GaP, pair made of a P-site vacancy and H at an interstitial site, charge +1, spin 1/2, about Cs symmetry, nucleus: Ga with 1 H at 1.60 Å and 3 P at 2.35 to 2.36 Å, 3.91 Å from the atom with the most spin by DD-PBE0 on HSE06 geometries (remark: this charge is never the stable one; the isotropic part lacks core polarization) => isotropic ⁶⁹Ga hyperfine coupling a 433 MHz, axial ⁶⁹Ga hyperfine coupling b (A∥ = a + 2b) 16.8 MHz
Si(CF3)(OH)2-OSiH3 + HF + H3O⁺ Si-O bond-cleavage step in water, on a cluster model of a low-κ film or silane monolayer, reactants plus 3 explicit H2O, preformed etchant complex conc. 1 M, associative mechanism by r2SCAN-D4/SMD//B3LYP-D4 (remark: this method missed its lab check; in ωB97M-V/SMD it lies below a neighboring minimum, so is no barrier from that side) => Gibbs energy of the second transition state relative to the separated reactants (H transfer, 25 °C) 22.9 kJ/mol
the reaction Al(acac)(CH3)* → Al(CH3)* + acac* on Al/Cu-terminated η2-CuAl(001) (axes b < c < a), acac: acetylacetonate by harmonic transition-state theory on rev-vdW-DF2 (remark: this method missed its lab check on barriers) => log10 of the forward rate constant in s⁻¹ (200 °C) -3.6, log10 of the forward rate constant in s⁻¹ (300 °C) -0.3, log10 of the forward rate constant in s⁻¹ (400 °C) 2.1, log10 of the backward rate constant in s⁻¹ (300 °C, per site at unit coverages) 8.1
model 2 of the amorphous SiO2/amorphous InGaZnO4 heterostructure, In atom (bonded to 5 O at 2.03 to 2.20 Å; 4.3 Å from the defect's centre; 1.4 Å into the amorphous InGaZnO4 from the interface) at an O vacancy with added H (charge +3; 0.3 Å into the amorphous InGaZnO4 from the interface) in a stack by HSE06 ΔSCF (remark: atoms' shifts narrowly missed their lab check; one small model of the interface; includes a wider rearrangement of the stack; atoms move off their sites; the passivant doesn't stay bonded at the defect) => core-level In 3d binding-energy shift (relative to the mean line inside the amorphous InGaZnO4 without the defect) 1.15 eV
orthorhombic TiSi (Pnma), Au interstitial migration, axes b < c < a by r²SCAN => Bader charge of Au (in the lowest state) -1.85 e, magnetic moment of Au (in the lowest state) 0 μB, relaxation volume (in the lowest state) 25.4 Å³, shortest Au-Si distance (in the lowest state) 2.30 Å, shortest Au-Ti distance (in the lowest state) 2.66 Å
wurtzite GaN (P63mc), F on N's site next to Mn on Ga's site, charge -1, spin 5/2, about C1 symmetry, nucleus: Ga with 4 N at 1.91 to 1.97 Å, 3.15 Å from the atom with the most spin by DD-PBE0 on HSE06 geometries => quadrupole coupling eQVzz/h of ⁶⁹Ga -10.3 MHz, net spin on the atom (in its Voronoi cell) 0.011 electrons
β-Si3N4(0001) (NH2: 6.0 nm⁻², NH: 6.0 nm⁻²), band of the rock of NH2 bonded to Si (the 3rd highest in wavenumber of 3 such; one mode per cell) at the reacting site after the step N-H* + Hf(NMe2)4 → N-Hf(NMe2)3* + HNMe2, computational cell 1.5 nm² in area by r2SCAN+rVV10 (remark: the product may have lower forms) => share of the named motion in the band 61 %
monoclinic ZrO2 (P21/c), Ta on Zr's site next to interstitial H, charge +1, spin 1/2, about C1 symmetry, nucleus: Zr with 7 O at 2.05 to 2.25 Å, 3.4 Å from the atom with the most spin by DD-PBE0 on HSE06 geometries (remark: hardly checked against measurements for such a metal; this charge is never the stable one; the isotropic part is numerically unsure by about 3 MHz; the isotropic part lacks core polarization) => isotropic ⁹¹Zr hyperfine coupling a -12.3 MHz
trigonal Ta2N (P-3m1), freestanding 2.94-nm-thick (0001)-oriented thin film, [1-100] transport at 300 K, 18 atomic layers, two Ta-terminated surfaces with an as-cut outer Ta–N interlayer distance of 1.26 Å by PBEsol + non-self-consistent spin-orbit coupling on rescaled r2SCAN geometries (remark: not checked against measurements) => ballistic conductance per width 20.0 G₀/nm, ballistic conductance per cross-sectional area 0.529 ×10¹⁵ S/m², ratio to the bulk's ballistic conductance per area 0.802, ratio to the bulk's conductivity (at the same constant relaxation time) 0.607
orthorhombic HfO2 (Pca21), pair made of Sc at the Hf position and Si at the Hf position, charge -2, spin 1/2, about C1 symmetry, nucleus: Si with 3 O at 1.68 to 1.70 Å, part of the defect and with the most spin by PBEsol on HSE06 geometries (remark: the electron may be partly the host's own) => net spin on the atom (in its Voronoi cell) 0.555 electrons
reaction Ru(dmpd)2(g) + 1/2 CH3OH(g) → Ru(s) + 2 Hdmpd(g) + 1/2 CO(g), Hdmpd: 2,4-dimethyl-1,3-pentadiene, dmpd: 2,4-dimethylpentadienyl by rev-vdW-DF2 (remark: this method missed its lab check, putting depositions too far uphill) => electronic reaction energy -0.43 eV, reaction free energy with each gas at 1 bar (200 °C) -1.65 eV, reaction free energy with each gas at 1 bar (300 °C) -1.90 eV, reaction free energy with each gas at 1 bar (400 °C) -2.14 eV
H2/α-cristobalite SiO2(101) with 4.9 F nm⁻², non-dissociative adsorption, θ = 0.61 nm⁻² by r2SCAN+rVV10 => deformation energy of the surface 0.00 eV, deformation energy of the adsorbate 0.00 eV, interaction energy of the deformed adsorbate and surface -0.07 eV, nonlocal dispersion term of the adsorption energy -0.04 eV, zero-point energy change on adsorption 0.04 eV, highest harmonic wavenumber of the adsorbate 4409 cm-1